Computed values

Calculations on a sheet of InS with PBEsol+D3(BJ) yield a computed min. direct gap of 2.194 eV.

Calculations on Al2S3 (space group Cc, monoclinic) (on the lattice of Ga2S3) with r2SCAN (remark: without LO-TO splitting) yield a highest phonon wavenumber at q = 0 (without LO–TO splitting) of 507 cm⁻¹.

With PBEsol, we obtain for an isolated sheet of SnO an a-axis length of 3.792 Å, a mean NN distance of 2.230 Å and a vertical height h between the lowest and highest atoms of 2.348 Å.

Calculations on In4AlP4Sb (space group Cm, monoclinic) with PBEsol+D3 yield a computed min. direct gap of 0.327 eV.

Calculations on LaZn5 (space group P6/mmm, hexagonal) (on the lattice of ErZn5) with PBE yield a mean NN distance of 2.698 Å and a mean La-site bond distance (CN = 18) of 3.302 Å.

Experiment gives SbNbO4 (Pna21) a band gap of 3.1 eV (powder). Calculations on SbNbO4 (space group I-4m2) with PBE yield a computed E_gap of 0.0 eV.

With PBE, we obtain for Zn2Sc2O5 (space group P6_3/mmc, hexagonal) (-2.25% biaxial strain in the (11-20) plane) an energy relative to the unstrained structure of 8.487 meV per atom and a mean in-plane stress σ∥ (positive = tensile) of -4.550 GPa.

With PBEsol, we obtain for Ca2VPtO6 (space group C2/m, monoclinic) a net magnetic moment μ of 0.1 μB per atom.

With PBEsol, we obtain for CsY2CuS4 (space group Cmcm) a cell volume per atom of 23 Å³ per atom.

Calculations on BiSb3Se3Te3 (space group R3m) with HSE03 yield a computed E_gap of 0.2 eV.

Calculations on Ni2CuSn (space group Amm2, orthorhombic) (+1.12% shear strain between [010] and [001]) with r2SCAN yield an electronic DOS in a window of about ±0.2 eV centered on the Fermi energy of 0.577 states/eV per atom, an energy relative to the unstrained structure of 0.265 meV per atom and a σ_shear of 0.607 GPa.

With PET-OMAD-S (machine-learned potential), we obtain for HfZr4CN4 (space group R-3m, rhombohedral) (+1.5% uniaxial strain along [0001]) an energy relative to the unstrained structure of 2.388 meV per atom and a uniaxial normal stress (compression negative) of 4.298 GPa.

Calculations on InB5N4P2 (space group Amm2, orthorhombic) with PBE+D3(BJ) yield a mass density of 3.191 g cm⁻³, a mean NN distance of 1.588 Å, an a-axis length of 6.645 Å, a cell parameter along the b axis of 2.858 Å, a cell parameter along the c axis of 15.72 Å and a mean In-site bond distance (CN = 3) of 1.933 Å.

With PBE, we obtain for Cu2AuAl (space group F-43m, cubic) a cell volume per atom of 14 Å³ per atom.

In experiments on unstrained ZnSnP2 (chalcopyrite, I-42d), the band gap is 1.45 eV. With PBE, we obtain for ZnSnP2 (space group I-42d, tetragonal) (on the lattice of ZnGeP2) a computed E_gap of 1.0 eV.

Calculations on Cu3Fe3SSe5 (space group P3m1, trigonal) with rev-vdW-DF2 yield a formation enthalpy of -0.1 eV/atom.